DFT results

[DFT (r2SCAN)] Y4PS2 (space group C2/m, no. 12): states at the Fermi level per eV per atom of its element (Y 4d) = 0.63, states at the Fermi level per eV per atom of its element (P 3p) = 0.10, states at the Fermi level per eV per atom of its element (S 3p) = 0.050
[DFT (r2SCAN)] MnPt6Cu (space group P4/mmm): formation energy = -0.33 eV per atom